Computed values

With DFT-r2SCAN, we obtain for Na3TbBi2S6 (space group C2/m) a formation energy per atom of -1.30 eV per atom.
With r2SCAN+U, we obtain for Ce7BBr12 (space group R-3) a conduction-band effective mass of 2.40 m_e.
Calculations on La2SbS (space group R-3m) with r2SCAN+rVV10 yield a density of states at the Fermi energy of 0.45 per eV per atom.
With DFT-r2SCAN, we obtain for Ca6IrAu (space group P-31c) a dNN(Ca–Ir) of 2.77 Å and a dNN(Ca–Au) of 2.94 Å.
Calculations on Cs3Ce2ScTe6 (space group C2/m) with r2SCAN+rVV10 yield a formation energy per atom of -1.60 eV per atom.
Calculations on LaNiIr (space group Imma) with DFT-r2SCAN yield a resistivity–mean free path product along the worst axis of 19.1 ×10⁻¹⁶ Ω m².
Calculations on K2CaYbBi2 (space group P-4m2) with r2SCAN+rVV10 yield an average K Bader charge of 0.76 e, an average Ca Bader charge of 1.34 e, an average Yb Bader charge of 1.21 e and an average Bi Bader charge of -2.03 e.
Calculations on NiIr6Ga5 (space group Immm) with DFT-r2SCAN yield a Ga 4p PDOS per atom integrated over occupied states of 2.2 and a DOS-weighted average of E − EF over occupied Ga 4p states of -5.48 eV.
With DFT-r2SCAN, we obtain for GaRh3O6 (space group P2/m) an average Ga Bader charge of 1.92 e, an average Rh Bader charge of 1.36 e and an average O Bader charge of -1.00 e.
With DFT-r2SCAN, we obtain for SrRhAl2 (space group Cmcm) a volume-normalized absorption cross section of a small nanosphere in water (400–700 nm) of 31 μm²/μm³ and a volume-normalized absorption cross section of a small nanosphere in water (700–1350 nm) of 6.1 μm²/μm³.
Calculations on Ba2SrWO6 (space group R-3) with DFT-r2SCAN yield a magnitude of CQ(O) of 0.453 MHz and a highest O NQR frequency of 0.124 MHz.
With DFT-r2SCAN, we obtain for EuGdH4 (space group P4/mmm) a Re εr at 633 nm wavelength of 1.5 and an imaginary part of the dielectric constant at a wavelength of 633 nm of 3.0.